DFT results

With harmonic transition-state theory on r2SCAN+rVV10//rev-vdW-DF2, we obtain for the elementary step Ir(CH2CHCH2)3* + H* → Ir(CH2CHCH2)2* + CH3CHCH2* on Al/Ir-terminated IrAl(110) (remark: the same calculation in rev-vdW-DF2 missed its lab check on barriers; a bond is so stretched that an adsorbate may be little more than its pieces; only an estimate, as no saddle converged) a log10 of the backward rate constant in s⁻¹ (300 °C, per site at unit coverages) of -18.0.
With B2GP-PLYP-D3(BJ)//ωB97X-D3(BJ), we obtain for dissociative ionization of gaseous TiO(OH)2 to TiO(OH)⁺ + OH + 2e⁻ by electron impact (remark: not checked against measurements) a thermochemical threshold energy at 0 K of 12.27 eV.
With LAK + Landauer transport, we obtain for the asymmetric 33.6° grain boundary (-2 -13 5)/(-3 -3 2) (Σ33) in CsCl-type RuAl (remark: the same calculation in r2SCAN missed its lab check on pure metals' clean boundaries; a form of nearly equal energy has another resistance) a specific resistance of 1.43 fΩ m², a mean electron reflection probability (incident from the (-2 -13 5) grain) of 65.1 %, a mean electron reflection probability (incident from the (-3 -3 2) grain) of 66.7 % and a Landauer conductance per area of 0.4602 ×10¹⁵ S/m².
With CCSD(T)//ωB97X-D3(BJ), we obtain for the reaction TaO2(OH)(g) → TaO2(g) + OH(g) (remark: not checked against measurements) a bond dissociation energy at 0 K of 4.92 eV.
Calculations on the band of the symmetric Si-H stretch of SiH3 bonded to Ge (one mode per cell) at the reacting site after the step SiH3CH3(g) → SiH3* + CH3* (at the two atoms of one dimer (bare Ge and bare Ge)) on H/Si(001)-(2×1) (fully covered apart from the reacting sites) (in-plane cell area of 2.4 nm²) with r2SCAN+rVV10 (remark: not checked against measurements; this method's intensities are noisy on Si and Ge, and weak ones by twofold or more; the product may have lower forms) yield an infrared intensity (per cell, field normal to the surface) of 34 km/mol.
With r²SCAN, we obtain for an In atom (bonded to 6 O; to 5 O without the defect; 3.79 Å from the defect) at an O vacancy holding two H (charge 0; as two H on metals; the missing O was bonded to 3 In; nearest metals In at 1.9 Å, In at 2.1 Å, In at 2.1 Å, In at 3.7 Å and In at 3.7 Å) in amorphous In-Ga mixed oxide with a molar In-to-Ga ratio of 3:1 (remark: such values missed their lab check, which had only other elements; a learned potential made the glass) a quadrupole coupling C_Q of ¹¹⁵In of -364 MHz and a field-gradient asymmetry η of 0.57.
With B2GP-PLYP-D3(BJ)//ωB97X-D3(BJ), we obtain for the removal of one fluorine atom from an isolated TaF5(AsH3) molecule to leave TaF4(AsH3) (remark: not checked against measurements) a bond dissociation energy at 0 K of 6.21 eV.
Calculations on a nitrogen substitutional on oxygen in monoclinic hafnia (at the O site with 3 Hf neighbors (average distance 2.08 Å), spin moment 1 μB in the +4 charge state and 0 μB in the +3 charge state, with the +4 charge state in a metastable structure) with r²SCAN (remark: it has rearranged away from the named sites; one charge is never the lowest (negative U); the host also self-traps holes; from an extrapolated curve; such barriers missed their lab check, and real ones can be far lower) yield a Marcus capture barrier (hole capture at charge +3) of 0.13 eV.
Calculations on RhH(PF3)4 adsorbed on Al/Rh-terminated RhAl(110) precovered with 1.7 CH3CH(CH2)CH3 per nm² (1.77 nm² cell) with rev-vdW-DF2 yield a net Bader charge on the adsorbate of -0.16 e, a work function change on adsorption of 0.00 eV and a highest harmonic wavenumber of the adsorbate of 1884 cm-1.
With r2SCAN+rVV10, we obtain for (3-dimethylaminopropyl)dimethylindium adsorbed on hydroxylated wurtzite ZnO(10-10), with 3.0 terminal OH, 3.0 bridging OH and 3.0 H2O per nm² (coverage 0.75 per nm², intact) a deformation energy of the surface of 0.06 eV, a deformation energy of the adsorbate of 0.09 eV, an interaction energy of the deformed adsorbate and surface of -1.00 eV and a nonlocal dispersion term of the adsorption energy of -0.49 eV.
Calculations on the reaction Ru(acac)2* + O* → Ru(CH3C(O)CHC(CH2)O)(acac)* + OH* on Ru(10-15) (acac: acetylacetonate) with r2SCAN+rVV10//rev-vdW-DF2 (remark: the same calculation in rev-vdW-DF2 missed its lab check; the barrier may be too low, as DFT didn't follow the whole path) yield an activation barrier from the separately adsorbed reactants of 1.64 eV.
Calculations on thermal ALD of Ir on Ir(111) from IrCl3, then CH3CH2OH (doses: 10 Pa for 2 s then 100 Pa for 10 s, with 5 s purges) with a mean-field microkinetic model on RPBE//rev-vdW-DF2 (worse than guessing on published processes) (remark: this model missed its lab check; no growth of Ir; that may be false, as this functional puts deposition too far uphill) yield a net Ir growth per cycle (100 °C) of 0.00 atoms/nm².
With HSE06 on r2SCAN geometries, we obtain for an O atom (bonded to 2 Ga and 1 Zn; 2.82 Å from the defect) at interstitial H (charge +1; as a hydroxyl; nearest metals Ga at 2.3 Å, Ga at 2.6 Å, In at 2.7 Å, Ga at 2.9 Å and Ga at 3.1 Å) in low-density amorphous InGaZnO4 (4.75 g/cm³) (remark: such values missed their lab check; a learned potential made the glass; includes a lasting rearrangement of the glass) a quadrupole coupling C_Q of ¹⁷O of 6.16 MHz.
With PBEsol + non-self-consistent spin-orbit coupling, we obtain for an unsupported (111) film with a thickness of 1.81 nm, made of platinum (Fm-3m, #225) (thickness 8 ML, temperature 300 K, current direction [1-21]) (remark: not checked against measurements) a ballistic conductance per width of 34.7 G₀/nm, a ballistic conductance per cross-sectional area of 1.48 ×10¹⁵ S/m², a ratio to the bulk's ballistic conductance per area of 0.837 and a ratio to the bulk's conductivity (at the same constant relaxation time) of 0.734.
With r2SCAN+rVV10 + transition-state theory with a kT/h prefactor, we obtain for vacant O site near the boundary between non-crystalline SiO2 and non-crystalline InGaZnO4 (model 2) (3.4 Å into the amorphous InGaZnO4 from interface 2, total charge 0, reaction: the O vacancy + H2 → 2 H on its cations) (remark: one path at one site in one model; not checked against measurements) a log10 of the zero-point-corrected forward rate per second (at 125 °C) of 7.2, a log10 of the zero-point-corrected forward rate per second (at 400 °C) of 9.7, a log10 of the zero-point-corrected reverse rate per second (at 125 °C) of 2.8 and a log10 of the zero-point-corrected reverse rate per second (at 400 °C) of 7.2.
Calculations on an Sn atom inserted into amorphous SiO2 (net charge +2, Fermi energy at midgap, cell average over ground-state sites) with DD-PBE0 on r2SCAN geometries (remark: not checked against measurements; a learned potential made the glass) yield a solution energy (against a free Sn atom) of -1.11 eV.
With r2SCAN+rVV10, we obtain for the 180° domain wall on (21-30) in wurtzite InN (an IDB* with a kink every 2½ cells, whose step moves those kinks, at -2% biaxial strain across the polar axis) (remark: this method missed its lab check; one structure has almost no gap) an expansion across the wall of 8 pm.
Calculations on Rh(C2H4)(PF3)2/Rh(111) with rev-vdW-DF2 yield a shortest bond from adsorbate Rh to surface Rh of 2.44 Å, a shortest bond from adsorbate P to surface Rh of 2.25 Å, a Rh-C bond length within the adsorbate of 2.15 Å, a C-C bond length within the adsorbate of 1.40 Å, a longest Rh-P bond length within the adsorbate of 2.43 Å and a longest F-P bond length within the adsorbate of 1.64 Å.
With ωB97X-D3(BJ), we obtain for gaseous BH2(NMe2)⁺ (doublet, cation of: (dimethylamino)borane) a zero-point energy of 2.773 eV.
With LDA on r2SCAN geometries, we obtain for shear displacement of 1/2[1-10] across the (111) slip plane in aluminum phosphide (F-43m, #216) (shuffle set) (remark: not checked against measurements) a unstable stacking fault energy (also relaxed sideways) of 1058 mJ/m².
With HISS, we obtain for the N_O defect in a-In-Ga-Zn-O with a cation ratio of In:Ga:Zn = 4:2:3 (on a fourfold-coordinated O site with Ga (1.89, 1.92 Å) and In (2.29, 2.30 Å) neighbors in the defect-free host) (remark: a learned potential made the glass; not checked against measurements, and a related check on crystals missed; a single hole may be bound too weakly; one site in one model) a transition level below conduction band (+1/0) of 1.09 eV, a transition level below conduction band (0/-1) of 1.30 eV, a transition level above valence band (+1/0) of 2.10 eV and a transition level above valence band (0/-1) of 1.89 eV.
With r2SCAN+rVV10, we obtain for a free-standing (110) film of 8 cation layers cut from polar orthorhombic (Pca21) ZrO2 (polar axis c, 1×2 cell, bare) (remark: not checked against measurements) a mean bond length of O bound to 2 cations (at the surface) of 2.01 Å, a mean Bader charge of O bound to 2 cations (at the surface) of -1.26 e, a mean bond length of O bound to 3 cations (at the surface) of 2.12 Å and a mean Bader charge of O bound to 3 cations (at the surface) of -1.32 e.
With ωB97X-D3(BJ), we obtain for gaseous Ir(cod) (name: (1,5-cyclooctadiene)iridium) a zero-point energy of 4.970 eV.
Calculations on the reaction O-H* + Ru(cymene)(chd) → O-Ru(chd)(cymene·H)* (Ru(cymene)(chd) = (1,3-cyclohexadiene)(p-cymene)ruthenium) at a full inhibitor layer of bis(dimethylamino)dimethylsilane (bound by SiMe2(NMe2)2 + H* → SiC4H12N* + C2H7N; 2.1 per nm²) on amorphous SiO2 with 4.1 OH per nm² (1.45 nm² cell, gas at 10 Pa) with transition-state theory on rev-vdW-DF2//r2SCAN+rVV10 (remark: not checked against measurements; from a constrained structure, not a true saddle; one patch of a glass that a learned potential made; the product can fall back, so it assumes a further step that takes 1 s; the slab has a lower form; with estimated vibrations) yield a log10 of the net rate per site in s⁻¹, ignoring competing reactions (150 °C) of -31.5, a log10 of the net rate per site in s⁻¹, ignoring competing reactions (250 °C) of -28.6 and a log10 of the net rate per site in s⁻¹, ignoring competing reactions (350 °C) of -26.6.